r²SCAN gives WMnAl2O8 in Cmmm, no. 65 an electron effective mass of 0.62 m₀.
r²SCAN predicts that the (110) surface of Ba2SrMg in P4/mmm (18.3 Å film) (remark: doubtful: the differences between the cells may be largely numerical noise or rounding) has a work function Φ of 2.5 eV.